{"formula": "SrCuScSe3", "sg": "P2_1/m", "xc": "HSEsol", "calculated band gap [eV]": 1.2}
{"formula": "Nb4N5", "sg": "I4/m", "xc": "DFT (r2SCAN)", "calculated band gap [eV]": 0.0}
{"formula": "Mg5B14", "sg": "P6/mmm", "xc": "DFT (PBE)", "calculated band gap [eV]": 0.0}
{"formula": "GdAu2Zn", "sg": "Fm-3m", "xc": "DFT (r2SCAN)", "calculated band gap [eV]": 0.0}